According to r2SCAN+SOC, a (001)-oriented monoclinic Pd₅Au₂Zn₂ surface [C2/m] (11.3 Å thick film) has a surface energy σ of 1.45 J/m^2.

At the GGA-PBEsol level, a neutral copper-site vacancy (V_Cu) in a sheet of CuGeO₃ (30-site supercell) (remark: not the ground state) shows a total magnetic moment per cell of 3 Bohr magnetons and a maximum local spin moment of 0.525 Bohr magnetons.

According to PET-OMat-S (machine-learned potential), a (010)-oriented orthorhombic SrPdNiAl₅ surface [Imm2] (10.8 Å thick film) has a surface energy σ of 1.11 J/m^2.

According to r²SCAN, a neutral oxygen-site vacancy (v_O) (site 2 of 4) in monoclinic VTaO₄ [C2/m] (36-site supercell) has an average outward displacement of the defect's nearest neighbors of 0.408 Å and a maximum host-atom displacement Δr_max of 0.487 Å.

At the r²SCAN level, aluminum at the lead position (Al_Pb) (next to 6 Te) in monoclinic Pb₃Sn₃SeTe₅ [P2/m] (site fraction 1/6) shows a lattice constant a of 7.741 Å, a unit-cell edge length b of 4.498 Å, a lattice parameter c of 10.94 Å, an average bond length at the dopant site (6 nearest neighbors) of 2.977 Å and a relative change in volume per atom of -3.018 %.

According to rMGGAC, Cs2LiSb [Cmcm] (remark: doubtful) has a hole eff. mass (directional harmonic avg.) of 2.150 mₑ.

Experimentally, TeO2 (P41212) has an optical gap of 3.75 eV (α). At the TASK level, α-TeO₂ shows a calculated band gap of 4.03 eV.

At the r²SCAN level, strontium at the silver position (Sr_Ag) in L12 Pt₃Ag [Pm-3m] (site fraction 1/8) shows an energy of substitution of -0.86 eV.

According to GGA-PBEsol, Ge substituting for Mg in MgSiO3 post-perovskite [Cmcm] (1 in 6) has an energy of substitution of 4.71 eV.

According to LDA, a neutral lanthanum-site vacancy (V_La) in hexagonal LaZnSi [P6₃/mmc] (pure-element reservoirs, 24-atom supercell) (remark: doubtful: it includes the strain energy of another functional's geometry) has an E_f of 4.38 eV.

At the GGA-PBEsol level, orthorhombic As₄Se₃O₄ [Amm2] shows a density of states within about 0.4 eV of the Fermi energy of 0.102 states/eV per atom.

According to GGA-PBEsol, a (11-20)-oriented hexagonal Hf₃O surface [P6₃22] (13.8 Å thick film) has a density of states within about 0.2 eV of the Fermi energy of 0.708 states/eV per atom.